## SiOCN (amorphous, 11 at% H, model formula Si40O40N18C10H14), reaction Si-O + HCl → Si-Cl + H-O of one molecule with one Si-O bond, breaking one 1.63 Å bond picked so that both TS and product lie low in energy, where the target Si has 4 bonds to O and the outgoing O has 2 to Si meeting at 144°
transition-state theory on r²SCAN+rVV10 results
remark: not checked against measurements; the glass is a bond-switching model; no tunnelling or back reaction
log₁₀(k_0/s⁻¹) at 25 °C, with the zero-point term absorbed into the prefactor k_0: 11.3
base-10 logarithm of the unimolecular rate constant in s⁻¹ for reaction of the pre-reactive complex at 400 °C: 4.6
log₁₀ k_eff (effective rate per bond in s⁻¹, equilibrium with 1 bar gas, 400 °C): 1.9
log₁₀(k_0/s⁻¹) at 400 °C, with the zero-point term absorbed into the prefactor k_0: 11.3
base-10 logarithm of the unimolecular rate constant in s⁻¹ for reaction of the pre-reactive complex at 900 °C: 7.4
log₁₀ k_eff (effective rate per bond in s⁻¹, equilibrium with 1 bar gas, 900 °C): 3.3